{"compound": "Ba3CdSn4O12", "space_group": "Pmm2", "method": "DFT (PBE)", "remark": "doubtful: it includes the strain energy of another functional's geometry", "formation energy [eV atom⁻¹]": -1.92}
{"compound": "SnWO5", "space_group": "Cc", "method": "r2SCAN meta-GGA", "formation energy [eV atom⁻¹]": -1.99}